Simulation summary

We ran DFT-PBEsol on manganese titanium fluoride (MnTiF6) [No. 225] (+2% uniaxial strain along [111]) and found that its volume is 15.5 Å³/atom. When TaPt [Amm2] is calculated with MACE-MPA-0 (machine-learned potential), the volume is 16.7 Å³/atom.